DFT results

- Zn5Au (P-62m, no. 189), at 2.5 GPa: DFT-HSE06 computed band gap 0.00 eV
- ZnRuSr2O6 (C2/m, no. 12): DFT-HSE06 maximum local spin moment 1.166 Bohr magnetons
- Pt2Rh (P-3m1, no. 164): DFT-HSE06 density of states within about 0.2 eV of the Fermi energy 1.289 states/eV per atom, average vF 4.977 10⁵ m/s
- In2Ga2AlP5 (Imm2): DFT-r2SCAN (remark: without LO-TO splitting) highest Γ-point phonon frequency 428 cm^-1
- Au4NaCs3 (Pm-3m, no. 221): DFT-PBEsol atomic volume 41.2 Å3/atom
- Ca3BaS4 (Cmmm, no. 65), +1.5% shear strain between [001] and [100]: AM05 computed minimum vertical band gap 2.157 eV
- GaAcF6 (R-3m, no. 166), at 4 GPa: r²SCAN50 computed band gap 13.01 eV
- MoWZrN2 (Cc, no. 9): DFT-r2SCAN bulk resistivity at room temperature 56.5 μΩ-cm
- MnSr2SeO6 (I4/m, no. 87): PET-OMat-S (machine-learned potential) (remark: not the ground state; without LO-TO splitting) highest Γ-point phonon frequency 553 cm^-1
- GaRu2W (P4/mmm, no. 123): PET-OMat-S (machine-learned potential) shear modulus (VRH average) 94.86 GPa, Young's modulus (Voigt–Reuss–Hill average) 252.5 GPa, elastic stiffness constant C11 344.3 GPa, elastic stiffness constant C12 206.6 GPa, elastic stiffness constant C13 214.0 GPa, elastic stiffness constant C33 291.7 GPa
- BeSrSbH (P3m1, no. 156), -3% uniaxial strain along [0001]: SOGGA11 E_strained − E_unstrained 3.887 meV atom⁻¹, longitudinal stress in uniaxial tension (+) or compression (−) -1.970 GPa
- La4Si3GeO14 (Pm, no. 6): DFT-r2SCAN ⟨dNN⟩ (La site, 7-fold coordination) 2.507 Å